Calculated properties

Within vdW-DF2, SiMe3F adsorbed on bare Mo(110) (coverage 0.89 per nm², intact) (remark: at best metastable, as a reacted form is lower in r2SCAN+rVV10) is found to have a length of the shortest adsorbate-to-surface F-Mo bond of 2.48 Å.